At the r²SCAN+rVV10 level, the reaction SiH3Cl → SiH3* + Cl* on buckled-dimer p(2×2) phase of the clean (100) face of germanium (simulation cell cross-section 1.28 nm²) shows a dTS(Si–Ge) of the bond formed in the reaction of 2.80 angstrom, a dTS(Cl–Ge) of the bond formed in the reaction of 2.58 angstrom, a dTS(Si–Cl) of the bond cleaved in the reaction of 2.23 angstrom, a minimum possible magnitude of the transition state's imaginary frequency of 100 1/cm and a zero-point energy of the transition state less that of the separated reactants of 0.02 eV.

At the r²SCAN+rVV10 level, the reaction SiH3CH3(g) → SiH2CH3* + H* (dissociative adsorption) at the two atoms of one dimer (bare Ge and bare Ge) on 2×1 reconstruction of the clean Si(001) surface (periodic surface cell, 2.36 nm²) shows a transition-state interatomic distance of the Si–Ge bond made in the reaction of 2.75 angstrom, a transition-state interatomic distance of the H–Ge bond made in the reaction of 1.64 angstrom, a d(Si–H) at the TS (bond cleaved) of 1.83 angstrom and a lower bound on the imaginary mode frequency at the first-order saddle point of 256 1/cm.